Simulation summary

AgBa₂Sb in R3m | SOGGA11-X | computed band gap 2.1 eV